Computed values

Crystal; Case; Functional; Remark; ⁷¹Ga quadrupole coupling C_Q (eQV_zz/h) [MHz]
InGaZnO4 quenched into the amorphous state at 270 K ps⁻¹; Ga atom (bonded to 4 O at 1.82 to 1.87 Å), defect-free, melt-quenched sample 3; LAK on r²SCAN geometries; "such values missed their lab check; a learned potential made the glass"; 8.4